Simulation summary

a two-atom system of uncharged Ru and Cd in free space (lowest electronic state obtained, classical binary collision, repulsive part of the potential only, energy in the centre-of-mass frame) was studied in scalar-relativistic LDA (remark: not checked against measurements), where its σm at 100 eV equals 5.03 Å², its σm at 300 eV equals 3.22 Å², its σm at 1000 eV equals 1.84 Å² and its σm at 3000 eV equals 1.01 Å².
Within scalar-relativistic PBE0, a two-atom system of uncharged Ru and W in free space (lowest electronic state obtained, classical binary collision, repulsive part of the potential only, energy in the centre-of-mass frame) (remark: not checked against measurements) is found to have a σm at 100 eV of 4.67 Å², a σm at 300 eV of 3.21 Å², a σm at 1000 eV of 1.93 Å² and a σm at 3000 eV of 1.09 Å².
Within scalar-relativistic PBE0, a two-atom system of uncharged Na and Cr in free space (lowest electronic state obtained, classical binary collision, repulsive part of the potential only, energy in the centre-of-mass frame) (remark: not checked against measurements) is found to have a σm at 100 eV of 2.85 Å², a σm at 300 eV of 1.51 Å², a σm at 1000 eV of 0.692 Å² and a σm at 3000 eV of 0.312 Å².
Within scalar-relativistic PBE0, a two-atom system of uncharged Mg and Xe in free space (lowest electronic state obtained, classical binary collision, repulsive part of the potential only, energy in the centre-of-mass frame) (remark: not checked against measurements) is found to have a σm at 100 eV of 4.23 Å², a σm at 300 eV of 2.38 Å², a σm at 1000 eV of 1.19 Å² and a σm at 3000 eV of 0.554 Å².
Within scalar-relativistic ωB97M-V, a two-atom system of uncharged Sc and Zr in free space (lowest electronic state obtained, classical binary collision, repulsive part of the potential only, energy in the centre-of-mass frame) (remark: not checked against measurements) is found to have a σm at 100 eV of 4.03 Å², a σm at 300 eV of 2.48 Å², a σm at 1000 eV of 1.30 Å² and a σm at 3000 eV of 0.634 Å².
a two-atom system of uncharged N and Kr in free space (lowest electronic state obtained, classical binary collision, repulsive part of the potential only, energy in the centre-of-mass frame) was studied in scalar-relativistic ωB97M-V (remark: not checked against measurements), where its σm at 100 eV equals 2.60 Å², its σm at 300 eV equals 1.51 Å², its σm at 1000 eV equals 0.688 Å² and its σm at 3000 eV equals 0.300 Å².
Within scalar-relativistic Hartree-Fock, an isolated pair of neutral F and Nb atoms (lowest electronic state found, classical scattering by the repulsive part of the potential, by centre-of-mass energy) (remark: not checked against measurements) is found to have a σm at 100 eV of 2.72 Å², a σm at 300 eV of 1.66 Å², a σm at 1000 eV of 0.849 Å² and a σm at 3000 eV of 0.384 Å².
Within scalar-relativistic PBE0, an isolated pair of neutral Li and N atoms (lowest electronic state found, classical scattering by the repulsive part of the potential, by centre-of-mass energy) (remark: not checked against measurements) is found to have a σm at 100 eV of 0.742 Å², a σm at 300 eV of 0.332 Å², a σm at 1000 eV of 0.112 Å² and a σm at 3000 eV of 0.0307 Å².
a two-atom system of uncharged H and Mn in free space (lowest electronic state obtained, classical binary collision, repulsive part of the potential only, energy in the centre-of-mass frame) was studied in scalar-relativistic CCSD(T) (remark: not checked against measurements; less sure, as one determinant describes the pair poorly), where its σm at 100 eV equals 0.767 Å², its σm at 300 eV equals 0.353 Å², its σm at 1000 eV equals 0.119 Å² and its σm at 3000 eV equals 0.0335 Å².
Within scalar-relativistic LDA, a two-atom system of uncharged He and Ir in free space (lowest electronic state obtained, classical binary collision, repulsive part of the potential only, energy in the centre-of-mass frame) (remark: not checked against measurements) is found to have a σm at 100 eV of 1.66 Å², a σm at 300 eV of 0.904 Å², a σm at 1000 eV of 0.398 Å² and a σm at 3000 eV of 0.160 Å².
a two-atom system of uncharged Ni and Sr in free space (lowest electronic state obtained, classical binary collision, repulsive part of the potential only, energy in the centre-of-mass frame) was studied in scalar-relativistic LDA (remark: not checked against measurements), where its σm at 100 eV equals 3.64 Å², its σm at 300 eV equals 2.35 Å², its σm at 1000 eV equals 1.35 Å² and its σm at 3000 eV equals 0.701 Å².
Within scalar-relativistic CCSD(T), a two-atom system of uncharged Te and Ba in free space (lowest electronic state obtained, classical binary collision, repulsive part of the potential only, energy in the centre-of-mass frame) (remark: not checked against measurements; less sure, as one determinant describes the pair poorly) is found to have a σm at 1000 eV of 2.19 Å² and a σm at 3000 eV of 1.15 Å².
a two-atom system of uncharged Ne and Pt in free space (lowest electronic state obtained, classical binary collision, repulsive part of the potential only, energy in the centre-of-mass frame) was studied in scalar-relativistic PBE0 (remark: not checked against measurements), where its σm at 100 eV equals 3.41 Å², its σm at 300 eV equals 2.09 Å², its σm at 1000 eV equals 1.09 Å² and its σm at 3000 eV equals 0.540 Å².
a two-atom system of uncharged Si and S in free space (lowest electronic state obtained, classical binary collision, repulsive part of the potential only, energy in the centre-of-mass frame) was studied in scalar-relativistic ωB97M-V (remark: not checked against measurements), where its σm at 100 eV equals 2.99 Å², its σm at 300 eV equals 1.59 Å², its σm at 1000 eV equals 0.724 Å² and its σm at 3000 eV equals 0.297 Å².
a two-atom system of uncharged B and Cu in free space (lowest electronic state obtained, classical binary collision, repulsive part of the potential only, energy in the centre-of-mass frame) was studied in scalar-relativistic LDA (remark: not checked against measurements), where its σm at 100 eV equals 1.77 Å², its σm at 300 eV equals 1.01 Å², its σm at 1000 eV equals 0.455 Å² and its σm at 3000 eV equals 0.184 Å².
Within scalar-relativistic PBE0, a two-atom system of uncharged N and Si in free space (lowest electronic state obtained, classical binary collision, repulsive part of the potential only, energy in the centre-of-mass frame) (remark: not checked against measurements; the basis may hold a barely bound electron too tightly) is found to have a σm at 3000 eV of 0.156 Å².
a two-atom system of uncharged Li and Lu in free space (lowest electronic state obtained, classical binary collision, repulsive part of the potential only, energy in the centre-of-mass frame) was studied in scalar-relativistic r²SCAN (remark: not checked against measurements), where its σm at 100 eV equals 2.13 Å², its σm at 300 eV equals 1.11 Å², its σm at 1000 eV equals 0.501 Å² and its σm at 3000 eV equals 0.213 Å².
Within scalar-relativistic MP2, a two-atom system of uncharged Sn and Xe in free space (lowest electronic state obtained, classical binary collision, repulsive part of the potential only, energy in the centre-of-mass frame) (remark: not checked against measurements) is found to have a σm at 100 eV of 6.04 Å² and a σm at 300 eV of 3.79 Å².
Within scalar-relativistic ωB97M-V, a two-atom system of uncharged N and Pt in free space (lowest electronic state obtained, classical binary collision, repulsive part of the potential only, energy in the centre-of-mass frame) (remark: not checked against measurements) is found to have a σm at 100 eV of 2.70 Å², a σm at 300 eV of 1.70 Å², a σm at 1000 eV of 0.895 Å² and a σm at 3000 eV of 0.428 Å².
Within scalar-relativistic CCSD(T), a two-atom system of uncharged Al and Ta in free space (lowest electronic state obtained, classical binary collision, repulsive part of the potential only, energy in the centre-of-mass frame) (remark: not checked against measurements; less sure, as one determinant describes the pair poorly) is found to have a σm at 100 eV of 3.91 Å² and a σm at 300 eV of 2.34 Å².
Within scalar-relativistic LDA, a two-atom system of uncharged Ar and Xe in free space (lowest electronic state obtained, classical binary collision, repulsive part of the potential only, energy in the centre-of-mass frame) (remark: the same calculation in r2SCAN missed its lab check on noble gases' repulsion below 80 eV) is found to have a σm at 100 eV of 5.15 Å², a σm at 300 eV of 2.96 Å², a σm at 1000 eV of 1.44 Å² and a σm at 3000 eV of 0.695 Å².
Within scalar-relativistic LDA, an isolated pair of neutral N and Sc atoms (lowest electronic state found, classical scattering by the repulsive part of the potential, by centre-of-mass energy) (remark: not checked against measurements; the basis may hold a barely bound electron too tightly) is found to have a σm at 300 eV of 1.15 Å², a σm at 1000 eV of 0.517 Å² and a σm at 3000 eV of 0.206 Å².
Within scalar-relativistic ωB97M-V, a two-atom system of uncharged As and Hf in free space (lowest electronic state obtained, classical binary collision, repulsive part of the potential only, energy in the centre-of-mass frame) (remark: not checked against measurements) is found to have a σm at 100 eV of 4.68 Å², a σm at 300 eV of 2.98 Å², a σm at 1000 eV of 1.68 Å² and a σm at 3000 eV of 0.942 Å².
Within scalar-relativistic MP2, a two-atom system of uncharged Na and Y in free space (lowest electronic state obtained, classical binary collision, repulsive part of the potential only, energy in the centre-of-mass frame) (remark: not checked against measurements) is found to have a σm at 100 eV of 3.48 Å², a σm at 300 eV of 1.90 Å², a σm at 1000 eV of 0.942 Å² and a σm at 3000 eV of 0.429 Å².
Within scalar-relativistic CCSD(T), a two-atom system of uncharged Ga and Tl in free space (lowest electronic state obtained, classical binary collision, repulsive part of the potential only, energy in the centre-of-mass frame) (remark: not checked against measurements) is found to have a σm at 100 eV of 4.84 Å² and a σm at 300 eV of 3.16 Å².
Within scalar-relativistic PBE0, an isolated pair of neutral Kr and Te atoms (lowest electronic state found, classical scattering by the repulsive part of the potential, by centre-of-mass energy) (remark: not checked against measurements) is found to have a σm at 100 eV of 5.45 Å², a σm at 300 eV of 3.34 Å², a σm at 1000 eV of 1.83 Å² and a σm at 3000 eV of 0.953 Å².
Within scalar-relativistic r²SCAN, a two-atom system of uncharged Sc and Cr in free space (lowest electronic state obtained, classical binary collision, repulsive part of the potential only, energy in the centre-of-mass frame) (remark: not checked against measurements) is found to have a σm at 100 eV of 2.98 Å², a σm at 300 eV of 1.81 Å², a σm at 1000 eV of 0.973 Å² and a σm at 3000 eV of 0.467 Å².
Within scalar-relativistic r²SCAN, a two-atom system of uncharged Ga and Sr in free space (lowest electronic state obtained, classical binary collision, repulsive part of the potential only, energy in the centre-of-mass frame) (remark: not checked against measurements) is found to have a σm at 100 eV of 4.30 Å², a σm at 300 eV of 2.58 Å², a σm at 1000 eV of 1.41 Å² and a σm at 3000 eV of 0.744 Å².
an isolated pair of neutral Co and Ni atoms (lowest electronic state found, classical scattering by the repulsive part of the potential, by centre-of-mass energy) was studied in scalar-relativistic MP2 (remark: not checked against measurements; less sure, as one determinant describes the pair poorly; far from CCSD(T), as second order isn't enough), where its σm at 100 eV equals 3.11 Å², its σm at 300 eV equals 1.96 Å², its σm at 1000 eV equals 1.06 Å² and its σm at 3000 eV equals 0.566 Å².
a two-atom system of uncharged K and Rh in free space (lowest electronic state obtained, classical binary collision, repulsive part of the potential only, energy in the centre-of-mass frame) was studied in scalar-relativistic PBE0 (remark: not checked against measurements), where its σm at 100 eV equals 3.81 Å², its σm at 300 eV equals 2.39 Å², its σm at 1000 eV equals 1.31 Å² and its σm at 3000 eV equals 0.647 Å².
a two-atom system of uncharged C and La in free space (lowest electronic state obtained, classical binary collision, repulsive part of the potential only, energy in the centre-of-mass frame) was studied in scalar-relativistic LDA (remark: not checked against measurements), where its σm at 100 eV equals 2.85 Å², its σm at 300 eV equals 1.67 Å², its σm at 1000 eV equals 0.794 Å² and its σm at 3000 eV equals 0.351 Å².
Within scalar-relativistic r²SCAN, a two-atom system of uncharged H and Os in free space (lowest electronic state obtained, classical binary collision, repulsive part of the potential only, energy in the centre-of-mass frame) (remark: not checked against measurements) is found to have a σm at 100 eV of 1.18 Å², a σm at 300 eV of 0.589 Å², a σm at 1000 eV of 0.229 Å² and a σm at 3000 eV of 0.0848 Å².